Simulation summary

a (110)-oriented orthorhombic TlPS3 surface (Immm) (20.5 Å thin film) was studied in HISS (remark: doubtful: the k-points may have missed a band edge, or a crossing of bands), where its ionization potential equals 6.70 eV.